Calculated properties

## rocksalt calcium monoselenide (110) surface, 8.4 Å film
DFT (LDA) results
ionization potential (IP): 4.67 eV

## Al3P2As (100) surface in Imm2, 7.8 Å film
DFT (LDA) results
ionization potential (IP): 5.80 eV

## Al2CO in P-6m2, (11-20) surface, 3.5 Å film
DFT-PBE results
ionization potential (IP): 5.41 eV

## GeSi3 in R3m, (11-20) surface, 3.9 Å film, hydrogen-capped
DFT-PBE results
ionization potential (IP): 5.04 eV

## ZnWO4 (zinc tungsten oxide) in C2/c, 2D form, 1 layer
rVV10 results
ionization potential (IP): 7.73 eV

## TlGaSeTe in R3m, sheet, 1 layer
r2SCAN+D3(BJ) results
remark: doubtful
ionization potential (IP): 5.27 eV

## AlN in F-43m, (110) surface, 7.7 Å film
DFT-PBE results
ionization potential (IP): 5.42 eV
lab value: AlN (P63mc): ionisation energy = 9.5 eV (air-exposed epitaxial film, unchanged after sputter and anneal, synchrotron ARUPS)

## ordered AlP0.6As0.4 (100) surface in Imm2, 5.9 Å film
DFT-PBEsol results
ionization potential (IP): 5.46 eV